According to r2SCAN-D4//ωB97X-D3(BJ), the product complex of the gas-phase reaction Hf(MeCp)2(CH3)2 + Si(OH)2(OSiH3)2 → Hf(OSi(OH)(OSiH3)2)(MeCp)(CH3)2 + MeCpH (singlet; second reactant: a molecular model of a geminal silanol; surface modeled: silica; MeCpH: 1-methylcyclopentadiene) (remark: not checked against measurements) has a ΔH_298 with respect to the isolated reactants of -58.9 kJ/mol.
At the ωB97M-V//ωB97X-D3(BJ) level, the reactant complex of the gas-phase abstraction Cu(iPr-amd) + CH3 → Cu(CH3CH(CH2)NC(CH3)NCH(CH3)CH3) + CH4 (doublet; iPr-amd: N,N'-diisopropylacetamidinate) (remark: not checked against measurements) shows a ΔH_298 with respect to the isolated reactants of -157.4 kJ/mol.